| crystal | space group | case | theory | result |
|---|---|---|---|---|
| tetragonal In₄SbAs₂P | P4̄2m, no. 111 | (110) plane strained biaxially by -1% | PBEsol | energy relative to the unstrained structure 1.872 meV atom⁻¹; mean in-plane normal stress in the tension-positive convention -1.024 GPa |
| orthorhombic ZnCd₃Mg₂Te₆ | C222, no. 21 | under uniaxial strain of -0.5% in the [100] direction | PET-OMAD-S (machine-learned potential) | energy relative to the unstrained structure 0.063 meV atom⁻¹; σ (uniaxial, tension positive) -0.121 GPa |
| 4H-zinc monoselenide | - | +3.6% (0001) biaxial strain, out-of-plane dimension fixed | Stillinger-Weber (force field) | energy relative to the unstrained structure 28.36 meV atom⁻¹; mean in-plane normal stress in the tension-positive convention 5.423 GPa |
| hexagonal AgCo | P6̄m2, no. 187 | -3% [112̄0] uniaxial strain, lateral dimensions fixed | EAM (force field) | energy relative to the unstrained structure 9.776 meV atom⁻¹; σ (uniaxial, tension positive) -7.598 GPa |
| cubic SrTiO3 | Pm-3m | +1.5% uniaxial strain along [111], other dimensions held | rev-vdW-DF2 | energy relative to the unstrained structure 2.757 meV atom⁻¹; σ (uniaxial, tension positive) 4.798 GPa |
| hexagonal Bi₂AuAgBa₂ | P6̄m2, no. 187 | under uniaxial strain of -1% in the [0001] direction | PET-OMat-S (machine-learned potential) | energy relative to the unstrained structure 0.327 meV atom⁻¹; σ (uniaxial, tension positive) -0.307 GPa |
| Na2MoO4 | Fd-3m | +2% biaxial strain in the (001) plane | CHGNet 0.3.0 (machine-learned potential) | energy relative to the unstrained structure 2.741 meV atom⁻¹; mean in-plane normal stress in the tension-positive convention 1.454 GPa |
| MoS2 | - | sheet, +0.8% uniaxial strain in its plane, at right angles to a shortest lattice vector | PBE | energy relative to the unstrained structure 0.616 meV atom⁻¹; σ2D (uniaxial, tensile positive) 0.967 N/m |
| WZ indium monoarsenide | - | (0001) plane strained biaxially by -1.5% | PBE | energy relative to the unstrained structure 4.540 meV atom⁻¹; mean in-plane normal stress in the tension-positive convention -1.673 GPa |
| rhombohedral In₃ScB₃ | R3m, no. 160 | (0001) plane strained biaxially by +4.5% | PET-OMat-S (machine-learned potential) | energy relative to the unstrained structure 32.15 meV atom⁻¹; mean in-plane normal stress in the tension-positive convention 4.102 GPa |
| WTi2ReS8 | P-6m2 | -0.8% biaxial strain in the (0001) plane | PBE+D3(BJ) | energy relative to the unstrained structure 1.965 meV atom⁻¹; mean in-plane normal stress in the tension-positive convention -1.893 GPa |
| orthorhombic Pb₃GeSn₂ | Imm2, no. 44 | +4.5% (010) biaxial strain, out-of-plane dimension fixed | MACE-MPA-0 (machine-learned potential) | energy relative to the unstrained structure 26.25 meV atom⁻¹; mean in-plane normal stress in the tension-positive convention 2.325 GPa |